1. ordered Sc0.5Ga0.5N (Cm): HSE06 hybrid DFT (remark: without LO-TO splitting) highest-frequency Γ mode without LO–TO splitting 713 1/cm
2. ordered In0.75Al0.25P (R3m): HSE06 hybrid DFT lowest zone-center optical phonon frequency (negative if imaginary) 48.51 1/cm